Relaxed structures from a DFT study of CH2C adsorbed on Ir(111) precovered with 3.9 C per nm²

They can include metastable forms and reference structures, such as a clean host or a free molecule. Learned potentials proposed many of the starting structures, and made any amorphous part.

A slab (C6H2Ir96), relaxed in rev-vdW-DF2 with the first 64 atoms held:
104
Lattice="10.9144 0 0 -5.4572 9.4522 0 0 0 27.5" pbc="T T F"
Ir 1.364 0.788 6
Ir 4.093 0.788 6
Ir 6.822 0.788 6
Ir 9.55 0.788 6
Ir 0 3.151 6
Ir 2.729 3.151 6
Ir 5.457 3.151 6
Ir 8.186 3.151 6
Ir -1.364 5.514 6
Ir 1.364 5.514 6
Ir 4.093 5.514 6
Ir 6.822 5.514 6
Ir -2.729 7.877 6
Ir 0 7.877 6
Ir 2.729 7.877 6
Ir 5.457 7.877 6
Ir 0 0 8.228
Ir 2.729 0 8.228
Ir 5.457 0 8.228
Ir 8.186 0 8.228
Ir -1.364 2.363 8.228
Ir 1.364 2.363 8.228
Ir 4.093 2.363 8.228
Ir 6.822 2.363 8.228
Ir -2.729 4.726 8.228
Ir 0 4.726 8.228
Ir 2.729 4.726 8.228
Ir 5.457 4.726 8.228
Ir -4.093 7.089 8.228
Ir -1.364 7.089 8.228
Ir 1.364 7.089 8.228
Ir 4.093 7.089 8.228
Ir 0 1.575 10.456
Ir 2.729 1.575 10.456
Ir 5.457 1.575 10.456
Ir 8.186 1.575 10.456
Ir -1.364 3.938 10.456
Ir 1.364 3.938 10.456
Ir 4.093 3.938 10.456
Ir 6.822 3.938 10.456
Ir -2.729 6.301 10.456
Ir 0 6.301 10.456
Ir 2.729 6.301 10.456
Ir 5.457 6.301 10.456
Ir -4.093 8.665 10.456
Ir -1.364 8.665 10.456
Ir 1.364 8.665 10.456
Ir 4.093 8.665 10.456
Ir 1.364 0.788 12.684
Ir 4.093 0.788 12.684
Ir 6.822 0.788 12.684
Ir 9.55 0.788 12.684
Ir 0 3.151 12.684
Ir 2.729 3.151 12.684
Ir 5.457 3.151 12.684
Ir 8.186 3.151 12.684
Ir -1.364 5.514 12.684
Ir 1.364 5.514 12.684
Ir 4.093 5.514 12.684
Ir 6.822 5.514 12.684
Ir -2.729 7.877 12.684
Ir 0 7.877 12.684
Ir 2.729 7.877 12.684
Ir 5.457 7.877 12.684
Ir 0.003 0.005 14.867
Ir 2.721 0.011 14.902
Ir 8.208 0 14.924
Ir 1.352 2.346 14.903
Ir 9.555 2.348 14.877
Ir 4.11 2.36 14.908
Ir 6.823 2.366 14.894
Ir 0.019 4.71 14.923
Ir 2.732 4.733 14.9
Ir 5.459 4.721 14.86
Ir 8.187 4.713 14.911
Ir -1.348 7.1 14.907
Ir 1.365 7.093 14.863
Ir 4.095 7.082 14.909
Ir 6.824 7.074 14.912
Ir 0.012 9.447 14.908
Ir 1.41 3.876 17.069
Ir 6.844 3.899 17.131
Ir -2.669 6.3 17.084
Ir 2.75 6.266 17.134
Ir 5.476 6.314 17.141
Ir -4.025 8.584 17.139
Ir 4.087 8.615 17.142
Ir 5.476 1.524 17.186
Ir 0.056 1.58 17.248
Ir 2.762 1.604 17.182
Ir 8.104 1.552 17.162
Ir 4.038 3.924 17.162
Ir -1.37 3.992 17.155
Ir -0.044 6.252 17.155
Ir -1.389 8.605 17.193
Ir 1.392 8.693 17.162
C 9.457 2.412 18.24
C 5.458 4.708 18.222
C 1.369 7.066 18.225
C 5.498 9.293 18.249
C 4.101 0.854 18.464
C -1.383 9.213 19.353
H -0.46 8.9 19.851
H -2.317 8.953 19.859

A slab (C6H2Ir96), relaxed in rev-vdW-DF2 with the first 64 atoms held:
104
Lattice="10.9144 0 0 -5.4572 9.4522 0 0 0 27.5" pbc="T T F"
Ir 1.364 0.788 6
Ir 4.093 0.788 6
Ir 6.822 0.788 6
Ir 9.55 0.788 6
Ir 0 3.151 6
Ir 2.729 3.151 6
Ir 5.457 3.151 6
Ir 8.186 3.151 6
Ir -1.364 5.514 6
Ir 1.364 5.514 6
Ir 4.093 5.514 6
Ir 6.822 5.514 6
Ir -2.729 7.877 6
Ir 0 7.877 6
Ir 2.729 7.877 6
Ir 5.457 7.877 6
Ir 0 0 8.228
Ir 2.729 0 8.228
Ir 5.457 0 8.228
Ir 8.186 0 8.228
Ir -1.364 2.363 8.228
Ir 1.364 2.363 8.228
Ir 4.093 2.363 8.228
Ir 6.822 2.363 8.228
Ir -2.729 4.726 8.228
Ir 0 4.726 8.228
Ir 2.729 4.726 8.228
Ir 5.457 4.726 8.228
Ir -4.093 7.089 8.228
Ir -1.364 7.089 8.228
Ir 1.364 7.089 8.228
Ir 4.093 7.089 8.228
Ir 0 1.575 10.456
Ir 2.729 1.575 10.456
Ir 5.457 1.575 10.456
Ir 8.186 1.575 10.456
Ir -1.364 3.938 10.456
Ir 1.364 3.938 10.456
Ir 4.093 3.938 10.456
Ir 6.822 3.938 10.456
Ir -2.729 6.301 10.456
Ir 0 6.301 10.456
Ir 2.729 6.301 10.456
Ir 5.457 6.301 10.456
Ir -4.093 8.665 10.456
Ir -1.364 8.665 10.456
Ir 1.364 8.665 10.456
Ir 4.093 8.665 10.456
Ir 1.364 0.788 12.684
Ir 4.093 0.788 12.684
Ir 6.822 0.788 12.684
Ir 9.55 0.788 12.684
Ir 0 3.151 12.684
Ir 2.729 3.151 12.684
Ir 5.457 3.151 12.684
Ir 8.186 3.151 12.684
Ir -1.364 5.514 12.684
Ir 1.364 5.514 12.684
Ir 4.093 5.514 12.684
Ir 6.822 5.514 12.684
Ir -2.729 7.877 12.684
Ir 0 7.877 12.684
Ir 2.729 7.877 12.684
Ir 5.457 7.877 12.684
Ir 8.186 0.006 14.908
Ir 1.368 2.341 14.924
Ir -1.361 2.363 14.912
Ir 4.106 2.364 14.923
Ir 6.821 2.364 14.858
Ir -2.717 4.717 14.898
Ir 0.007 4.718 14.864
Ir 2.717 4.73 14.906
Ir 5.457 4.719 14.911
Ir -4.087 7.104 14.896
Ir -1.371 7.077 14.917
Ir 1.364 7.073 14.878
Ir 4.11 7.086 14.904
Ir -5.445 9.447 14.87
Ir -2.73 9.449 14.88
Ir 0.005 9.449 14.912
Ir 5.449 1.538 17.138
Ir 8.216 1.548 17.132
Ir -0.011 1.595 17.141
Ir -1.383 3.932 17.142
Ir -2.772 6.281 17.066
Ir 1.377 8.575 17.082
Ir 2.773 1.614 17.162
Ir 1.407 3.885 17.155
Ir 4.063 3.894 17.191
Ir 6.853 3.988 17.155
Ir 0.028 6.342 17.152
Ir 2.762 6.333 17.188
Ir 5.498 6.263 17.185
Ir -1.276 8.613 17.156
Ir 4.019 8.648 17.152
Ir -4.094 8.601 17.25
C 2.855 0.022 18.246
C 6.837 2.364 18.216
C 0.016 4.708 18.224
C 10.792 0.044 18.26
C 4.117 5.599 18.456
C 4.081 4.507 19.348
H 5.001 4.189 19.849
H 3.145 4.256 19.854

A slab (C6H2Ir96), relaxed in rev-vdW-DF2 with the first 64 atoms held:
104
Lattice="10.9144 0 0 -5.4572 9.4522 0 0 0 27.5" pbc="T T F"
Ir 1.364 0.788 6
Ir 4.093 0.788 6
Ir 6.822 0.788 6
Ir 9.55 0.788 6
Ir 0 3.151 6
Ir 2.729 3.151 6
Ir 5.457 3.151 6
Ir 8.186 3.151 6
Ir -1.364 5.514 6
Ir 1.364 5.514 6
Ir 4.093 5.514 6
Ir 6.822 5.514 6
Ir -2.729 7.877 6
Ir 0 7.877 6
Ir 2.729 7.877 6
Ir 5.457 7.877 6
Ir 0 0 8.228
Ir 2.729 0 8.228
Ir 5.457 0 8.228
Ir 8.186 0 8.228
Ir -1.364 2.363 8.228
Ir 1.364 2.363 8.228
Ir 4.093 2.363 8.228
Ir 6.822 2.363 8.228
Ir -2.729 4.726 8.228
Ir 0 4.726 8.228
Ir 2.729 4.726 8.228
Ir 5.457 4.726 8.228
Ir -4.093 7.089 8.228
Ir -1.364 7.089 8.228
Ir 1.364 7.089 8.228
Ir 4.093 7.089 8.228
Ir 0 1.575 10.456
Ir 2.729 1.575 10.456
Ir 5.457 1.575 10.456
Ir 8.186 1.575 10.456
Ir -1.364 3.938 10.456
Ir 1.364 3.938 10.456
Ir 4.093 3.938 10.456
Ir 6.822 3.938 10.456
Ir -2.729 6.301 10.456
Ir 0 6.301 10.456
Ir 2.729 6.301 10.456
Ir 5.457 6.301 10.456
Ir -4.093 8.665 10.456
Ir -1.364 8.665 10.456
Ir 1.364 8.665 10.456
Ir 4.093 8.665 10.456
Ir 1.364 0.788 12.684
Ir 4.093 0.788 12.684
Ir 6.822 0.788 12.684
Ir 9.55 0.788 12.684
Ir 0 3.151 12.684
Ir 2.729 3.151 12.684
Ir 5.457 3.151 12.684
Ir 8.186 3.151 12.684
Ir -1.364 5.514 12.684
Ir 1.364 5.514 12.684
Ir 4.093 5.514 12.684
Ir 6.822 5.514 12.684
Ir -2.729 7.877 12.684
Ir 0 7.877 12.684
Ir 2.729 7.877 12.684
Ir 5.457 7.877 12.684
Ir 5.456 0.004 14.904
Ir 1.375 2.364 14.879
Ir 4.099 2.368 14.875
Ir 6.831 2.361 14.923
Ir 9.55 2.358 14.915
Ir -2.729 4.73 14.867
Ir 0.005 4.736 14.898
Ir 2.731 4.724 14.925
Ir 5.476 4.725 14.927
Ir -1.373 7.076 14.919
Ir 1.37 7.089 14.866
Ir 4.094 7.085 14.895
Ir 6.822 7.078 14.879
Ir -5.452 9.442 14.897
Ir 2.734 9.435 14.902
Ir -2.72 9.451 14.905
Ir -1.287 3.911 17.143
Ir 1.335 3.895 17.062
Ir 6.808 3.897 17.143
Ir -0.017 6.274 17.138
Ir -1.365 8.661 17.053
Ir 2.659 1.55 17.159
Ir 5.494 1.548 17.165
Ir 0.028 1.59 17.212
Ir 8.133 1.555 17.195
Ir 4.092 3.998 17.17
Ir 2.775 6.281 17.157
Ir 5.388 6.307 17.157
Ir -4.072 8.722 17.153
Ir 1.339 8.71 17.151
Ir 4.104 8.682 17.158
Ir -2.697 6.322 17.25
C 4.075 2.355 18.215
C 1.364 7.093 18.225
C 8.217 4.594 18.251
C 6.721 7.173 18.266
C 9.633 0.736 18.457
C 8.669 1.25 19.348
H 7.976 0.564 19.845
H 8.855 2.201 19.857

A slab (C6H2Ir96), relaxed in rev-vdW-DF2 with the first 64 atoms held:
104
Lattice="10.9144 0 0 -5.4572 9.4522 0 0 0 27.5" pbc="T T F"
Ir 1.364 0.788 6
Ir 4.093 0.788 6
Ir 6.822 0.788 6
Ir 9.55 0.788 6
Ir 0 3.151 6
Ir 2.729 3.151 6
Ir 5.457 3.151 6
Ir 8.186 3.151 6
Ir -1.364 5.514 6
Ir 1.364 5.514 6
Ir 4.093 5.514 6
Ir 6.822 5.514 6
Ir -2.729 7.877 6
Ir 0 7.877 6
Ir 2.729 7.877 6
Ir 5.457 7.877 6
Ir 0 0 8.228
Ir 2.729 0 8.228
Ir 5.457 0 8.228
Ir 8.186 0 8.228
Ir -1.364 2.363 8.228
Ir 1.364 2.363 8.228
Ir 4.093 2.363 8.228
Ir 6.822 2.363 8.228
Ir -2.729 4.726 8.228
Ir 0 4.726 8.228
Ir 2.729 4.726 8.228
Ir 5.457 4.726 8.228
Ir -4.093 7.089 8.228
Ir -1.364 7.089 8.228
Ir 1.364 7.089 8.228
Ir 4.093 7.089 8.228
Ir 0 1.575 10.456
Ir 2.729 1.575 10.456
Ir 5.457 1.575 10.456
Ir 8.186 1.575 10.456
Ir -1.364 3.938 10.456
Ir 1.364 3.938 10.456
Ir 4.093 3.938 10.456
Ir 6.822 3.938 10.456
Ir -2.729 6.301 10.456
Ir 0 6.301 10.456
Ir 2.729 6.301 10.456
Ir 5.457 6.301 10.456
Ir -4.093 8.665 10.456
Ir -1.364 8.665 10.456
Ir 1.364 8.665 10.456
Ir 4.093 8.665 10.456
Ir 1.364 0.788 12.684
Ir 4.093 0.788 12.684
Ir 6.822 0.788 12.684
Ir 9.55 0.788 12.684
Ir 0 3.151 12.684
Ir 2.729 3.151 12.684
Ir 5.457 3.151 12.684
Ir 8.186 3.151 12.684
Ir -1.364 5.514 12.684
Ir 1.364 5.514 12.684
Ir 4.093 5.514 12.684
Ir 6.822 5.514 12.684
Ir -2.729 7.877 12.684
Ir 0 7.877 12.684
Ir 2.729 7.877 12.684
Ir 5.457 7.877 12.684
Ir -0.001 0.008 14.873
Ir 2.732 0 14.896
Ir 5.461 0 14.87
Ir 8.186 0.008 14.928
Ir -1.354 2.366 14.891
Ir 1.361 2.357 14.919
Ir 4.094 2.36 14.906
Ir 6.84 2.352 14.931
Ir -2.722 4.714 14.874
Ir -0.005 4.714 14.917
Ir 2.727 4.721 14.869
Ir 5.46 4.719 14.897
Ir -4.087 7.09 14.903
Ir -1.352 7.083 14.902
Ir 1.364 7.089 14.905
Ir 4.097 7.087 14.901
Ir 5.461 6.293 17.05
Ir 2.733 1.559 17.058
Ir 1.348 3.914 17.145
Ir 0.001 6.29 17.057
Ir 8.164 1.548 17.164
Ir 5.453 1.62 17.167
Ir 4.141 3.9 17.164
Ir 6.757 3.925 17.154
Ir 2.728 6.348 17.163
Ir -2.72 6.354 17.156
Ir -4.032 8.628 17.16
Ir -1.403 8.63 17.164
Ir 1.411 8.624 17.164
Ir 4.062 8.6 17.154
Ir 0.051 1.578 17.26
Ir -1.324 3.958 17.259
C 2.741 4.721 18.232
C 0.005 9.442 18.233
C 8.059 4.795 18.274
C 5.466 9.288 18.279
C -1.345 2.361 18.464
C 8.619 1.809 19.34
H 8.832 0.857 19.833
H 7.897 2.464 19.834

A slab (C4Ir96), relaxed in rev-vdW-DF2 with the first 64 atoms held:
100
Lattice="10.9144 0 0 -5.4572 9.4522 0 0 0 27.5" pbc="T T F"
Ir 1.364 0.788 6
Ir 4.093 0.788 6
Ir 6.822 0.788 6
Ir 9.55 0.788 6
Ir 0 3.151 6
Ir 2.729 3.151 6
Ir 5.457 3.151 6
Ir 8.186 3.151 6
Ir -1.364 5.514 6
Ir 1.364 5.514 6
Ir 4.093 5.514 6
Ir 6.822 5.514 6
Ir -2.729 7.877 6
Ir 0 7.877 6
Ir 2.729 7.877 6
Ir 5.457 7.877 6
Ir 0 0 8.228
Ir 2.729 0 8.228
Ir 5.457 0 8.228
Ir 8.186 0 8.228
Ir -1.364 2.363 8.228
Ir 1.364 2.363 8.228
Ir 4.093 2.363 8.228
Ir 6.822 2.363 8.228
Ir -2.729 4.726 8.228
Ir 0 4.726 8.228
Ir 2.729 4.726 8.228
Ir 5.457 4.726 8.228
Ir -4.093 7.089 8.228
Ir -1.364 7.089 8.228
Ir 1.364 7.089 8.228
Ir 4.093 7.089 8.228
Ir 0 1.575 10.456
Ir 2.729 1.575 10.456
Ir 5.457 1.575 10.456
Ir 8.186 1.575 10.456
Ir -1.364 3.938 10.456
Ir 1.364 3.938 10.456
Ir 4.093 3.938 10.456
Ir 6.822 3.938 10.456
Ir -2.729 6.301 10.456
Ir 0 6.301 10.456
Ir 2.729 6.301 10.456
Ir 5.457 6.301 10.456
Ir -4.093 8.665 10.456
Ir -1.364 8.665 10.456
Ir 1.364 8.665 10.456
Ir 4.093 8.665 10.456
Ir 1.364 0.788 12.684
Ir 4.093 0.788 12.684
Ir 6.822 0.788 12.684
Ir 9.55 0.788 12.684
Ir 0 3.151 12.684
Ir 2.729 3.151 12.684
Ir 5.457 3.151 12.684
Ir 8.186 3.151 12.684
Ir -1.364 5.514 12.684
Ir 1.364 5.514 12.684
Ir 4.093 5.514 12.684
Ir 6.822 5.514 12.684
Ir -2.729 7.877 12.684
Ir 0 7.877 12.684
Ir 2.729 7.877 12.684
Ir 5.457 7.877 12.684
Ir 0.012 0.002 14.87
Ir 2.727 -0.001 14.878
Ir 5.465 -0.001 14.911
Ir 8.19 0.01 14.913
Ir 1.363 2.343 14.93
Ir -1.361 2.364 14.918
Ir 4.102 2.35 14.907
Ir 6.826 2.362 14.863
Ir -2.716 4.714 14.906
Ir 0 4.716 14.866
Ir 2.715 4.719 14.894
Ir 5.46 4.712 14.9
Ir -4.087 7.111 14.912
Ir -1.369 7.081 14.916
Ir 1.366 7.074 14.888
Ir 4.109 7.096 14.895
Ir -0.014 1.598 17.145
Ir 5.441 1.556 17.137
Ir 8.213 1.556 17.139
Ir -1.38 3.936 17.149
Ir 4.063 3.976 17.081
Ir -2.76 6.291 17.072
Ir 2.78 6.31 17.073
Ir 5.467 6.264 17.077
Ir 1.376 8.593 17.085
Ir 2.78 1.641 17.168
Ir 1.437 3.909 17.165
Ir 6.823 4.019 17.163
Ir 0.022 6.354 17.158
Ir -1.272 8.626 17.162
Ir 4.02 8.615 17.155
Ir -4.077 8.618 17.253
C 10.801 0.032 18.248
C 6.826 2.381 18.205
C 0.021 4.723 18.22
C 2.87 0.044 18.251
